Computed values

CsCl-type TiOs, (1 0 0) surface plane by r2SCAN => specific surface energy 3.44 J m⁻²
ScCu2P2 [P-3m1, trigonal] by r2SCAN => modulus of rigidity 50 GPa, Young's modulus of elasticity 132 GPa
CrOF [Pmn21] by r2SCAN+U+rVV10 => magnetic moment per atom 0.00 μB/atom
BaBS3 [P1, triclinic] by HSE06 => calculated minimum direct band gap 2.65 eV
CaNbO3 [Pnma], (012) surface by PBEsol => specific surface energy 1.46 J m⁻²
GaAlAsP [Cc, monoclinic] by AFQMC on cohesion (against r2SCAN) => change in cohesive energy on going from DFT to auxiliary-field QMC 0.07 eV/atom
BaP3 [C2/m] by HSE06 => calculated minimum direct band gap 1.33 eV
Mg2In2Te5 [P-3m1, trigonal] by r2SCAN+rVV10 => modulus of rigidity 15 GPa, Young's modulus of elasticity 38 GPa
Zn2Mn3O8 [P63mc, hexagonal] by HSE06 (remark: the magnetic order is undecided) => largest atom-resolved magnetic moment 2.59 Bohr magnetons, μ0M 0.79 T, E(lowest non-FM order) − E(FM) 0.0 meV per magnetic atom
CuCdGaS3 [I-42d, tetragonal] by HSE06 => calculated minimum direct band gap 1.90 eV
GaSe2 [P-1, triclinic] by an optimally tuned hybrid (PBE-based) => tuned fraction of short-range exact exchange 31.5 %, mean-square spread of the Wannier orbital chosen for optimal tuning 2.14 Å²
InGa3O6 [P-1, triclinic] by r2SCAN => heat of formation -2.02 eV/atom